We ran PBEsol on a neutral zirconium-on-germanium antisite (Zr$_{\mathrm{Ge}}$) in Zr$_{5}$Ge$_{2}$Sb [Fmmm] (32-site supercell, all Δμ = 0 relative to the elemental phases) and found that its formation energy is 3.28 eV. When a neutral titanium vacancy (V$_{\mathrm{Ti}}$) in TiCo$_{2}$Se$_{3}$ [P2$_{1}$/m] (24-site supercell, all Δμ = 0 relative to the elemental phases) is calculated with r2SCAN+rVV10, the formation energy is 3.75 eV. When a neutral selenium-on-lead antisite (Se$_{\mathrm{Pb}}$) in PbCdSeTe [R3m] (28-site supercell, all Δμ = 0 relative to the elemental phases) is calculated with LDA (remark: doubtful: it includes the strain energy of another functional's geometry), the formation energy is 1.80 eV. We ran SOGGA on a neutral P interstitial in Ca3BPO3 [P63/mmc] (48-atom cell, from the pure elements) (remark: doubtful: it includes the strain energy of another functional's geometry) and found that its formation energy is 1.28 eV.